Within PBEsol, Ba₂Zn₂SiPb (space group P6̄m2) is found to have a density of states within about 0.2 eV of the Fermi level of 0.367 states/eV per atom, a shear modulus (Hill average) of 26.16 GPa, a Young's modulus (Hill average) of 64.98 GPa, an elastic constant C11 of 86.06 GPa, an elastic constant C12 of 30.22 GPa and an elastic constant C13 of 23.87 GPa. Ta₂Sn (space group I4/mmm) was studied in HSE12s, where its density of states within about 0.2 eV of the Fermi level equals 0.323 states/eV per atom and its mean Fermi velocity equals 6.535 10⁵ m/s. W2RhCo (space group I4/mmm) was studied in SOGGA, where its density of states within about 0.2 eV of the Fermi level equals 0.507 states/eV per atom and its mean Fermi velocity equals 6.357 10⁵ m/s. Within LDA, Y3RhZn2 (space group P4/mmm) is found to have a density of states within about 0.2 eV of the Fermi level of 0.757 states/eV per atom. Cu3Au-type TaIr₃ (under 2 GPa pressure) was studied in rSCAN, where its density of states within about 0.2 eV of the Fermi level equals 0.314 states/eV per atom and its mean Fermi velocity equals 6.673 10⁵ m/s. Within r2SCAN, WNbCN (space group Pmma) (at the lattice parameters of TaNbCN) is found to have a density of states within about 0.2 eV of the Fermi level of 0.245 states/eV per atom. Within MS0, TiZrGe (space group Ima2) (at the lattice parameters of TiNbGe) is found to have a density of states within about 0.2 eV of the Fermi level of 0.477 states/eV per atom. Within r2SCAN, Ca₂N₂S (space group C2/c) ([010] axis strained by +1.6%, remaining dimensions unchanged) is found to have a density of states within about 0.2 eV of the Fermi level of 0.488 states/eV per atom, an energy relative to the unstrained cell of 1.165 meV/atom and a uniaxial stress, positive in tension of 1.261 GPa. ZrWTi₂Si₄ (space group Pm) was studied in optPBE-vdW, where its density of states within about 0.2 eV of the Fermi level equals 0.593 states/eV per atom. Within optB86b-vdW, CuAl2-type Ta₂Ni is found to have a density of states within about 0.2 eV of the Fermi level of 1.020 states/eV per atom. Within HSE06, PbSi₈C (space group R3m) is found to have a density of states within about 0.2 eV of the Fermi level of 0.077 states/eV per atom. Pt2SSe3 (space group Cm) (at 2 GPa) was studied in MS-PBEl, where its density of states within about 0.2 eV of the Fermi level equals 0.155 states/eV per atom. Within HSE06, Hf₂RhAu₃ (space group P4mm) ([110] axis strained by +1%, remaining dimensions unchanged) is found to have a density of states within about 0.2 eV of the Fermi level of 0.347 states/eV per atom, an energy relative to the unstrained cell of 1.717 meV/atom and a uniaxial stress, positive in tension of 3.050 GPa. Within r2SCAN, Rh₂Sn₃Pb (space group Fmm2) (under 6 GPa pressure) is found to have a density of states within about 0.2 eV of the Fermi level of 0.367 states/eV per atom. Within PBEsol, IrGaGe (space group F4̄3m) is found to have a density of states within about 0.2 eV of the Fermi level of 0.564 states/eV per atom, a mean Fermi velocity of 6.842 10⁵ m/s, a shear modulus (Hill average) of 18.87 GPa, a Young's modulus (Hill average) of 54.32 GPa, an elastic constant C11 of 170.1 GPa and an elastic constant C12 of 138.5 GPa. Within r²SCAN+D3(BJ)-ATM, YZrLi₂ (space group Fm3̄m) is found to have a density of states within about 0.2 eV of the Fermi level of 1.242 states/eV per atom and a mean Fermi velocity of 2.457 10⁵ m/s.